Simulation summary

1. amorphous InGaZnO₄, In atom (with a share of the trapped electrons; neighbours O at 2.10, 2.31 and 2.43 Å; nearest metal Zn at 2.64 Å; 2.85 Å from the defect) at interstitial H (charge -1; as a hydroxyl; nearest metals Ga at 2.3 Å, Ga at 2.5 Å, Zn at 2.8 Å, In at 2.9 Å and In at 3.0 Å): r2SCAN ΔSCF (remark: not checked against measurements; a learned potential made the glass; it may ionize in a larger cell; metals trap two of the electrons, and in HSE06 such forms are almost never as stable as charge +1; includes a lasting rearrangement of the glass; without the cell's charged background, about 0.2 eV higher per unit of positive charge) ΔEB(In 3d) with respect to the pristine-film In average -0.45 eV